Computed values

RuCp2 adsorbed on bare anatase TiO2(001), coverage 0.78 per nm², intact by HSE06-D3//r2SCAN+rVV10 (remark: not checked against measurements; the real surface's reconstruction is left out; the surface is metastable, as it has a lower form; a bond of the surface opens) => adsorption energy (negative if bound) -1.02 eV
ZrCp(NMe2)3 adsorbed on fluorinated β-Ga2O3(010), with 2.9 terminal F and 8.7 bridging F per nm², coverage 0.73 per nm², intact by ωB97M-V//r2SCAN+rVV10 (remark: not checked against measurements; the surface is metastable, as it has a lower form; a bond of the surface opens) => adsorption energy (negative if bound) -3.58 eV
HCOOH adsorbed on bare Ti-terminated TiN(111), coverage 1.08 per nm², intact by r2SCAN+rVV10 (remark: this method missed its lab check; the slab's magnetism is unchecked; the slab's magnetism is probably much exaggerated; at best metastable, as a reacted form is lower in r2SCAN+rVV10) => adsorption energy (negative if bound) -3.08 eV
N2 adsorbed on Mo(110) precovered with 1.7 C6H6 per nm², 1.75 nm² cell by RPBE//rev-vdW-DF2 (remark: the same calculation in rev-vdW-DF2 missed its lab check on clean surfaces) => adsorption energy (negative if bound) -0.76 eV
CH3CH2CH2N(CH3)CH3 adsorbed on Al-terminated Ni2Al3(10-11) by r2SCAN+rVV10//rev-vdW-DF2 (remark: the same calculation in rev-vdW-DF2 missed its lab check) => adsorption energy (negative if bound) -1.23 eV, formation energy (against CH4(g), NH3(g) and H2(g)) 3.11 eV
Si3H8 adsorbed on Si-terminated PtSi(011) (axes b < a < c) precovered with 4.4 PF3 per nm², 1.58 nm² cell by RPBE//rev-vdW-DF2 (remark: the same calculation in rev-vdW-DF2 missed its lab check on clean surfaces; the layer has a lower arrangement that the search missed; the search may have missed a lower arrangement of the layer) => adsorption energy (negative if bound) 0.52 eV, change in adsorption energy from the clean surface (positive if weaker) 0.23 eV
Sc(Me-amd)3 adsorbed on Al/Sc-terminated Al3Sc(111) precovered with 2.5 CH3CH(CH2)CH3 per nm², 2.03 nm² cell, Me-amd: N,N'-dimethylacetamidinate by r2SCAN+rVV10//rev-vdW-DF2 (remark: the same calculation in rev-vdW-DF2 missed its lab check on clean surfaces) => adsorption energy (negative if bound) -2.06 eV, change in adsorption energy from the clean surface (positive if weaker) 0.66 eV
AlH(CH3)2 adsorbed on the Al/Ni-terminated (110) surface of NiAl precovered with 2.4 dmap per nm², 1.64 nm² cell, dmap: 1-dimethylamino-2-propoxide by optB88-vdW//rev-vdW-DF2 (remark: the same calculation in rev-vdW-DF2 missed its lab check on clean surfaces; the layer rearranges into a higher form than its reference, and a lower one may exist; an adsorbed state may be short-lived; the layer has a lower arrangement that the search missed) => adsorption energy (negative if bound) -1.76 eV
NO on acac-precovered Ru(0001) (2.5 acac/nm²), 1.59 nm² cell, acac: acetylacetonate by optB88-vdW//rev-vdW-DF2 (remark: the same calculation in rev-vdW-DF2 missed its lab check on clean surfaces) => adsorption energy (negative if bound) -2.79 eV
atomic Cl adsorbed on Si-terminated tetragonal WSi2(112) precovered with 4.0 N(CH3)2 per nm², 1.24 nm² cell by rev-vdW-DF2 (remark: this method missed its lab check on clean surfaces) => adsorption energy (negative if bound) -3.72 eV, change in adsorption energy from the clean surface (positive if weaker) 0.10 eV
adsorbed CH3NH2 on Pt(111) by RPBE//rev-vdW-DF2 (remark: the same calculation in rev-vdW-DF2 missed its lab check) => adsorption energy (negative if bound) -0.65 eV, formation energy (against CH4(g), NH3(g) and H2(g)) 0.51 eV
Cu(hfac)(vtms) adsorbed on Al/Cu-terminated η2-CuAl(001) (axes b < c < a), hfac: hexafluoroacetylacetonate, vtms: vinyltrimethylsilane, SiC5H12 by optB88-vdW//rev-vdW-DF2 (remark: the same calculation in rev-vdW-DF2 missed its lab check) => adsorption energy (negative if bound) -4.07 eV, formation energy (against Cu(s), CH4(g), SiH4(g), H2O(g), HF(g) and H2(g)) 8.48 eV
Ta(NMe2)5 adsorbed on hydroxylated bixbyite In2O3(111), with 3.4 bridging OH per nm², coverage 0.56 per nm², intact by r2SCAN+rVV10 (remark: not checked against measurements; the gap nearly closes, so it's sensitive to the cell and method; a bond of the surface opens) => adsorption energy (negative if bound) -1.42 eV
adsorbed CH4 on Si(111):F with every surface Si site bearing one F, coverage 0.87 per nm², intact by r2SCAN+rVV10 (remark: not checked against measurements; an idealized termination) => adsorption energy (negative if bound) -0.09 eV
CH2CCHCCH adsorbed on (110)-oriented, Al/Ir-terminated IrAl after predeposition of 11.7 Al atoms per nm², 1.02 nm² cell by RPBE//rev-vdW-DF2 (remark: the same calculation in rev-vdW-DF2 missed its lab check on clean surfaces; the surface itself rearranges; an adsorbed state may be short-lived) => adsorption energy (negative if bound) -2.53 eV, change in adsorption energy from the clean surface (positive if weaker) -0.30 eV
chd adsorbed on Ir(111) precovered with 1.9 hfac per nm², 1.61 nm² cell, chd: 1,3-cyclohexadiene, hfac: hexafluoroacetylacetonate by r2SCAN+rVV10//rev-vdW-DF2 (remark: the same calculation in rev-vdW-DF2 missed its lab check on clean surfaces) => adsorption energy (negative if bound) -2.99 eV